Q: What does r2SCAN+rVV10 give for neutral v$_{V}$ in VTi$_{2}$CN$_{2}$ (I4/mmm) (30-atom supercell, referenced to the pure elements)?
A: The formation energy is 3.72 eV.

Q: What does TM give for neutral V$_{P}$ in Al$_{3}$N$_{2}$P (I$\bar{4}$m2) (54-atom supercell, referenced to the pure elements) (remark: doubtful: it includes the strain energy of another functional's geometry)?
A: The formation energy is 0.80 eV.

Q: What does TM give for a neutral P interstitial in Ga2Al4P3Sb3 (Pm) (48-atom cell, from the pure elements) (remark: doubtful: it includes the strain energy of another functional's geometry)?
A: The formation energy is 1.89 eV.

Task: estimate the rev-vdW-DF2 result for neutral V$_{Pt}$ (site 3 of 3) in Ca$_{2}$Pt$_{4}$Ga$_{3}$Al intermetallic (P$\bar{4}$m2) (30-atom supercell, referenced to the pure elements) (remark: doubtful: it includes the strain energy of another functional's geometry).
Answer: formation energy 2.50 eV

Q: What does PBEsol give for neutral Ga$_{Se}$ (next to 2 Ga and 2 In) in ordered In$_{1.5}$Ga$_{1.5}$Se$_{4}$ (R$\bar{3}$m) (28-atom supercell, referenced to the pure elements)?
A: The formation energy is 1.14 eV.

Task: estimate the r2SCAN result for neutral V$_{Co}$ in strontium cobalt sulfide (SrCo$_{6}$S$_{8}$) (R$\bar{3}$) (30-atom supercell, referenced to the pure elements).
Answer: formation energy 1.10 eV

Task: estimate the r2SCAN+rVV10 result for neutral V$_{Nb}$ (next to 1 Ir, 12 Mn and 3 Nb) in Nb$_{3}$Mn$_{8}$Ir intermetallic (P3m1) (36-atom supercell, referenced to the pure elements).
Answer: formation energy 3.73 eV

Q: What does PBEsol give for neutral P$_{Ga}$ (4-fold site) in Al$_{4}$Ga$_{2}$N$_{3}$P$_{3}$ (Cm) (24-atom supercell, referenced to the pure elements)?
A: The formation energy is 1.97 eV.

Task: estimate the r2SCAN result for neutral V$_{Au}$ (site 1 of 2) in Au$_{2}$Cu$_{4}$Sn$_{5}$Bi intermetallic (P3m1) (36-atom supercell, referenced to the pure elements).
Answer: formation energy 1.02 eV

Task: estimate the PBEsol result for neutral V$_{Al}$ (site 1 of 3) in Sr$_{2}$CaAg$_{2}$Al$_{7}$ intermetallic (C2/m) (36-atom supercell, referenced to the pure elements).
Answer: formation energy 1.52 eV

Task: estimate the PBEsol result for neutral Sr$_{Tl}$ (site 2 of 2) in barium strontium thallium iodide (BaSrTl$_{2}$I$_{6}$) (R3) (30-atom supercell, referenced to the pure elements).
Answer: formation energy -1.11 eV

Q: What does mBEEF give for neutral V$_{Zr}$ in zirconium tantalum carbide (ZrTa$_{3}$C$_{4}$) (R$\bar{3}$m) (32-atom supercell, referenced to the pure elements) (remark: doubtful: it includes the strain energy of another functional's geometry)?
A: The formation energy is 5.85 eV.

Task: estimate the r2SCAN result for a neutral Mg vacancy (site 1 of 2) in MgCd2Te3 (P3m1) (36-atom cell, from the pure elements).
Answer: formation energy 4.25 eV

Q: What does PET-MAD-S 1.6 (machine-learned potential) give for a neutral La interstitial in LaRh2P2 (P3221) (30-atom cell, from the pure elements)?
A: The formation energy is 3.23 eV.

Q: What does PBEsol give for neutral V$_{Al}$ in lanthanum manganese aluminum carbide (LaMn$_{2}$Al$_{2}$C) (P4/mmm) (24-atom supercell, referenced to the pure elements)?
A: The formation energy is 2.15 eV.

Q: What does LDA give for neutral As$_{Al}$ (next to 2 As and 2 Sb) in Al$_{3}$InAs$_{2}$Sb$_{2}$ (P$\bar{4}$m2) (32-atom supercell, referenced to the pure elements) (remark: doubtful: it includes the strain energy of another functional's geometry)?
A: The formation energy is 1.73 eV.

Task: estimate the vdW-DF-cx result for neutral V$_{Se}$ (site 3 of 3) in Pt$_{4}$HfS$_{4}$Se$_{6}$ (C2/m) (30-atom supercell, referenced to the pure elements) (remark: doubtful: it includes the strain energy of another functional's geometry).
Answer: formation energy 2.00 eV

Q: What does r2SCAN+rVV10 give for neutral V$_{Cl}$ in ordered InCl$_{0.25}$I$_{0.75}$ (Cmmm) (32-atom supercell, referenced to the pure elements) (remark: doubtful: the cell's symmetry or starting geometry may have kept it from a lower structure)?
A: The formation energy is 3.03 eV.

Q: What does r2SCAN+rVV10 give for a neutral Co interstitial in CoCu3In6 (P3m1) (30-atom cell, from the pure elements)?
A: The formation energy is 0.93 eV.

Q: What does MS-PBEl give for neutral B$_{i}$ in HfPt$_{9}$Zn$_{2}$ intermetallic (P4/mmm) (24-atom supercell, referenced to the pure elements) (remark: doubtful: it includes the strain energy of another functional's geometry)?
A: The formation energy is -0.26 eV.

Q: What does HSE06 give for neutral V$_{In}$ in scandium indium zinc selenide (ScInZnSe$_{3}$) (Cmcm) (36-atom supercell, referenced to the pure elements) (remark: doubtful: it includes the strain energy of another functional's geometry)?
A: The formation energy is 0.99 eV.

Task: estimate the HSE06 result for neutral As$_{i}$ in strontium arsenide (Sr$_{2}$As) (I4/mmm) (30-atom supercell, As-rich conditions) (remark: doubtful: it includes the strain energy of another functional's geometry).
Answer: formation energy -0.97 eV

Task: estimate the MACE-MPA-0 (machine-learned potential) result for neutral V$_{Ge}$ in strontium cobalt ruthenium germanide (SrCoRuGe$_{2}$) (I$\bar{4}$m2) (25-atom supercell, referenced to the pure elements).
Answer: formation energy 2.95 eV

Task: estimate the PBEsol result for neutral O$_{i}$ in zinc bismuth manganese oxide (ZnBi$_{2}$MnO$_{6}$) (R3) (30-atom supercell, referenced to the pure elements).
Answer: formation energy 1.22 eV

Q: What does PBEsol give for neutral V$_{Fe}$ (site 3 of 3) in ZrFe$_{12}$ intermetallic (Immm) (26-atom supercell, Fe-rich conditions) (remark: doubtful: it relaxed to a cell whose proportions differ from the given one's by over 8%)?
A: The formation energy is 1.96 eV.

Task: estimate the N12 result for neutral Ti$_{Pd}$ in TiPdAl intermetallic (P6$_{3}$/mmc) (36-atom supercell, referenced to the pure elements) (remark: doubtful: it includes the strain energy of another functional's geometry).
Answer: formation energy 1.15 eV

Task: estimate the PET-OMat-S (machine-learned potential) result for neutral V$_{Ba}$ (3-fold site) in Ba$_{4}$N$_{2}$HBr (R$\bar{3}$m) (32-atom supercell, referenced to the pure elements).
Answer: formation energy 3.39 eV

Task: estimate the r2SCAN result for neutral V$_{O}$ (next to 2 Al) in barium aluminum niobate (P4/mmm) (40-atom supercell, referenced to the pure elements).
Answer: formation energy 4.67 eV

Q: What does r2SCAN give for neutral V$_{C}$ in yttrium iron carbide (YFeC) (P4$_{2}$/mmc) (24-atom supercell, referenced to the pure elements)?
A: The formation energy is 1.45 eV.

Q: What does HSE06 give for neutral H$_{i}$ in Ag$_{4}$CuIn intermetallic (Cm) (36-atom supercell, referenced to the pure elements) (remark: doubtful: it includes the strain energy of another functional's geometry)?
A: The formation energy is 0.51 eV.

Q: What does r2SCAN give for a neutral B interstitial in Co6BSi2 (P-62m) (27-atom cell, from the pure elements)?
A: The formation energy is 1.73 eV.

Q: What does HSE06 give for a neutral Ge-on-Fe antisite (site 2 of 2) in Fe6GaGe (P-6m2) (24-atom cell, from the pure elements) (remark: doubtful: it includes the strain energy of another functional's geometry)?
A: The formation energy is 0.61 eV.